Computed values

1. 4H-SiC, Ti-on-Si substitution paired with a Be-on-Si substitution (Ti<sub>Si</sub>–Be<sub>Si</sub>), in its lowest form at each charge: HSE06 (remark: not checked against measurements) thermodynamic transition level ε(-1/-2) relative to the valence band maximum at a hydrostatic volumetric strain of -1.5% 1.077 eV, thermodynamic transition level ε(-1/-2) relative to the valence band maximum at a hydrostatic volumetric strain of +1.5% 1.094 eV, CTL (-1/-2) referenced to the valence band edge, -2% in-plane biaxial strain on (001) 1.047 eV, CTL (-1/-2) referenced to the valence band edge, +2% in-plane biaxial strain on (001) 0.988 eV, ε(-1/-2) − E<sub>VBM</sub> for the lowest-energy orientation under [100] uniaxial stress at -1% strain 1.034 eV, ε(-1/-2) − E<sub>VBM</sub> for the lowest-energy orientation under [100] uniaxial stress at +1% strain 1.044 eV